Task: estimate the SevenNet-0 (machine-learned potential) result for GeSi2N4 (space group R3m) (+2.4% biaxial strain in the (11-20) plane).
Answer: E_strained − E_unstrained 20.07 meV/atom and avg. in-plane stress (+ = tension) 14.03 GPa

Q: What does HSE03 give for SiGe (space group P-3m1)?
A: The theoretical min. direct gap is 0.638 eV.

Q: What does PBEsol give for In2GaSbAs2 (space group P3m1) (-1.6% uniaxial strain along [0001])?
A: The lattice constant a is 4.327 angstrom, the c lattice constant is 10.46 angstrom, the density ρ is 5.590 g cm⁻³, the average distance from each atom to its closest neighbor is 2.604 angstrom, the shortest As nearest-neighbour distance is 2.583 angstrom and the longest As bond length in the first coordination shell is 2.637 angstrom.

Q: What does PBE give for lead metastannate (space group P4/mbm)?
A: The density ρ is 8.863 g cm⁻³, the average distance from each atom to its closest neighbor is 2.202 angstrom, the lattice constant a is 5.768 angstrom, the c lattice constant is 4.211 angstrom and the mean distance d_avg of the 8 nearest atoms from the Pb site is 2.771 angstrom.
Experimentally, PbSnO3 (phase not stated) has a density of 8.1 g/cm³.